An O atom (bonded to 2 In and 2 Zn; to 2 In and 1 Zn without the defect; 3.75 Å from the defect) at interstitial H (charge +1; as a hydroxyl; nearest metals Zn at 2.4 Å, Zn at 2.4 Å, Zn at 2.5 Å, In at 2.7 Å and Zn at 2.7 Å) in non-crystalline In-Zn oxide of metal composition In:Zn = 1:5 was studied in HSE06 on r2SCAN geometries (remark: such values missed their lab check; a learned potential made the glass), where its C_Q(¹⁷O) equals -3.32 MHz.
Within DFT (r2SCAN), an O atom (bonded to 1 In and 2 Ga; 3.97 Å from the defect) at an O vacancy (charge 0; the missing O was bonded to 1 In and 2 Ga; nearest metals In at 1.4 Å, Ga at 1.8 Å, Ga at 2.3 Å, In at 3.5 Å and In at 3.5 Å) in amorphous In-Ga-Zn oxide (In:Ga:Zn = 3:1:1) (remark: such values missed their lab check; a learned potential made the glass; it may ionize in a larger cell) is found to have a C_Q(¹⁷O) of 4.10 MHz and an asymmetry parameter of the nuclear quadrupole interaction of 0.71.
An O atom (bonded to 3 Ga; 3.33 Å from the defect) (the higher in coupling of 2 such) at an O vacancy holding one H (charge +1; as H on metal; the missing O was bonded to 3 Ga; nearest metals Ga at 1.8 Å, Ga at 2.1 Å, Ga at 2.4 Å, Ga at 3.2 Å and Ga at 3.5 Å) in amorphous Ga2O3 was studied in DFT (r2SCAN) (remark: such values missed their lab check; a learned potential made the glass), where its C_Q(¹⁷O) equals 5.00 MHz and its asymmetry parameter of the nuclear quadrupole interaction equals 0.13.
An O atom (bonded to 3 In and 1 Zn; 3.85 Å from the defect) at interstitial H (charge -1; as H on metal; nearest metals In at 1.8 Å, In at 2.2 Å, In at 2.8 Å, In at 3.0 Å and In at 3.3 Å) in amorphous In-Zn oxide (In:Zn = 5:1) was studied in LAK on r2SCAN geometries (remark: such values missed their lab check; a learned potential made the glass; the structure isn't a minimum in HSE06; usually not the lowest form at this charge), where its C_Q(¹⁷O) equals 1.57 MHz.
Within DFT (r2SCAN), an O atom (bonded to 1 In and 2 Ga at 1.85 to 2.11 Å) in non-crystalline In-Ga oxide of metal composition In:Ga = 1:1 (no defects, quench #7) (remark: such values missed their lab check; a learned potential made the glass) is found to have a C_Q(¹⁷O) of 6.15 MHz and an asymmetry parameter of the nuclear quadrupole interaction of 0.28.
An O atom (bonded to 1 In and 3 Zn; 3.30 Å from the defect) at an O vacancy with one H 2.9 Å away (charge -1; as H on metal; the missing O was bonded to 1 In and 3 Zn; the metals nearest to the vacant site are Zn at 1.5 Å, Zn at 1.6 Å, Zn at 1.9 Å, In at 2.7 Å and In at 2.9 Å) in non-crystalline In-Zn oxide of metal composition In:Zn = 1:2 was studied in LAK on r2SCAN geometries (remark: such values missed their lab check; a learned potential made the glass; metals trap two of the electrons, and in HSE06 such forms are almost never as stable as charge +1), where its C_Q(¹⁷O) equals -1.79 MHz.
Within HSE06 on r2SCAN geometries, an O atom (bonded to 2 In and 1 Zn; to 2 In and 2 Zn without the defect; 2.79 Å from the defect) at an O vacancy holding one H (charge -1; as H on metal; the missing O was bonded to 2 In and 2 Zn; nearest metals In at 1.7 Å, In at 2.0 Å, Zn at 2.3 Å, Zn at 2.9 Å and Ga at 3.6 Å) in In-Ga-Zn oxide (amorphous, 5:1:3 metal atomic ratio) (remark: such values missed their lab check; a learned potential made the glass; it may ionize in a larger cell; metals trap two of the electrons, and in HSE06 such forms are almost never as stable as charge +1) is found to have a C_Q(¹⁷O) of 4.91 MHz.
An O atom (bonded to 2 In and 2 Zn; 3.76 Å from the defect) at an O vacancy with one H 3.2 Å away (charge -1; as H on metal; the missing O was bonded to 1 In, 1 Ga and 2 Zn; the metals nearest to the vacant site are Ga at 1.5 Å, In at 1.9 Å, Zn at 2.2 Å, In at 3.0 Å and In at 3.6 Å) in In-Ga-Zn oxide (amorphous, 2:1:2 metal atomic ratio) was studied in DFT (r2SCAN) (remark: such values missed their lab check; a learned potential made the glass; metals trap two of the electrons, and in HSE06 such forms are almost never as stable as charge +1), where its C_Q(¹⁷O) equals -1.92 MHz and its asymmetry parameter of the nuclear quadrupole interaction equals 0.25.